Simulation summary

| compound | space group | functional | result |
|---|---|---|---|
| Cl18LuNb6 | R-3, #148 | HSE06 | calculated minimum direct energy gap 0.73 eV |
| Cu2HgS3SeSi | Cm, #8 | r2SCAN | rms vibrational amplitude of copper along a single axis at T = 298 K 0.131 Å; rms vibrational amplitude of mercury along a single axis at T = 298 K 0.143 Å; rms vibrational amplitude of silicon along a single axis at T = 298 K 0.086 Å; rms vibrational amplitude of selenium along a single axis at T = 298 K 0.098 Å; rms vibrational amplitude of sulfur along a single axis at T = 298 K 0.098 Å |